DFT results

Task: estimate the LDA result for the (0 1 0) surface of Cu$_{2}$ZnSiSSe$_{3}$ (space group Cm) (11.5 Å thin film).
Answer: ionization energy 5.37 eV

Task: estimate the optB86b-vdW result for ordered Sc$_{2}$Cd$_{0.5}$Zn$_{0.5}$O$_{4}$ (space group F$\bar{4}$3m).
Answer: theoretical largest eigenvalue gap in the neighborhood of the Fermi level 3.059 eV and theoretical electronic gap between occupied and empty levels 3.059 eV

Q: What does r²SCAN give for the (11$\bar{2}$0) surface of TiCu$_{2}$Al$_{4}$ (space group R3m) (7.0 Å thin film)?
A: The work function φ is 3.96 eV.

Task: estimate the LDA result for a neutral B-on-As antisite ($\mathrm{B_{As}}$) (next to 3 Al and 1 In) in InAl$_{2}$BAs$_{4}$ (space group R3m) (32-atom supercell, referenced to the pure elements) (remark: doubtful: it includes the strain energy of another functional's geometry).
Answer: formation enthalpy 2.61 eV

Task: estimate the r2SCAN+rVV10 result for the (1 0 0) surface of Ta$_{3}$Mo$_{8}$ (space group C2/m) (11.3 Å thin film).
Answer: γ$_{surf}$ 4.02 J/m²

Task: estimate the HISS result for a free-standing 2D crystal of TaPt$_{2}$S$_{3}$Se$_{3}$ (space group Cm) (2 ML).
Answer: density of electronic states g(E) within roughly 0.2 eV on either side of the Fermi level 0.273 states/eV per atom

Q: What does HSEsol give for the (0 1 0) surface of Ag$_{2}$HgSiS$_{3}$Te (space group Cm) (4.0 Å thin film)?
A: The ionization energy is 5.95 eV.

Task: estimate the mBEEF result for a neutral Mo-on-Te antisite ($\mathrm{Mo_{Te}}$) (site 2 of 4) in MoTe$_{2}$ (space group P$\bar{6}$m2) (48-atom supercell).
Answer: theoretical electronic gap between occupied and empty levels 0.000 eV